Computed values

copper (Fm-3m, #225), V substituting for Cu at an intrinsic stacking fault (ISF) on (111)
functional: RPBE on r2SCAN geometries
remark: not checked against measurements
E<sub>seg</sub> at the site nearest the fault plane, negative for binding: 0.017 eV
E<sub>seg</sub> at the most stable site near the fault, negative for binding: -0.004 eV